DFT results

Formula, Space group, Method, Result
Co3Ti2Y, P4/mmm, DFT (r2SCAN), local magnetic moment on Y -0.14 μ_B; local magnetic moment on Ti -0.41 μ_B
Al2Co2IrMn2Ni, P-4m2, DFT (r2SCAN), local magnetic moment on Mn 3.29 μ_B; local magnetic moment on Ni 0.61 μ_B; local magnetic moment on Ir 0.08 μ_B; local magnetic moment on Al -0.08 μ_B
Ba3MnPuS6, R-3c, r²SCAN+rVV10, local magnetic moment on Mn 4.14 μ_B; local magnetic moment on Pu 4.26 μ_B
Sr2FeGeO6, Fm-3m, r²SCAN+U, local magnetic moment on Fe 3.61 μ_B
Cl6CuRuTl, P21, r²SCAN+rVV10, local magnetic moment on Cu 0.47 μ_B; local magnetic moment on Ru 0.83 μ_B
Ra2S4U, Pbam, r²SCAN+rVV10, local magnetic moment on U 1.91 μ_B
CrFe3Ta4, P4/mmm, DFT (r2SCAN), local magnetic moment on Cr -0.76 μ_B
EuFrMo2O8, P-3m1, r²SCAN+U, local magnetic moment on Eu 5.91 μ_B
Ca2SrZn, Cmcm, DFT (r2SCAN), local magnetic moment on Zn 0.15 μ_B
LiPuSe3Sr, P21/m, r²SCAN+rVV10, local magnetic moment on Pu 4.81 μ_B
Ga3RuZr2, P63/mmc, DFT (r2SCAN), local magnetic moment on Zr 0.24 μ_B; local magnetic moment on Ru 0.05 μ_B
CeO8U3, Cmmm, r²SCAN+U, local magnetic moment on Ce 0.81 μ_B
Ca3EuI2N2, P3m1, DFT (r2SCAN), local magnetic moment on Eu 6.68 μ_B
CrGaNi6, P4/mmm, DFT (r2SCAN), local magnetic moment on Cr 2.31 μ_B
Br9CuTl3, Cc, r²SCAN+U+rVV10, local magnetic moment on Cu 0.46 μ_B
CuNa4O6Te, C2/c, r²SCAN+U, local magnetic moment on Cu 0.66 μ_B
Cu3Ir4O12, Im-3, r²SCAN+U, local magnetic moment on Cu 0.63 μ_B; local magnetic moment on Ir 0.57 μ_B; local magnetic moment on O 0.25 μ_B
AlC4Sc8, I4/m, DFT (r2SCAN), local magnetic moment on Al -0.08 μ_B; local magnetic moment on C -0.03 μ_B
F7PuTi, P21, r²SCAN+U, local magnetic moment on Pu 4.37 μ_B; local magnetic moment on Ti 0.03 μ_B
Cl15FeZr6, Im-3m, r²SCAN+rVV10, local magnetic moment on Fe -0.21 μ_B; local magnetic moment on Zr 0.08 μ_B
CaPu2Se4, I-42d, DFT (r2SCAN), local magnetic moment on Pu 4.87 μ_B; local magnetic moment on Se -0.08 μ_B
Eu(OH)Br, C2/m, DFT (r2SCAN), local magnetic moment on Eu 6.73 μ_B
Co3CuSc2, R-3m, DFT (r2SCAN), local magnetic moment on Sc -0.31 μ_B; local magnetic moment on Co 1.60 μ_B
Rb2CeUS4, P2/m, r²SCAN+rVV10, local magnetic moment on Ce 1.05 μ_B; local magnetic moment on U 2.56 μ_B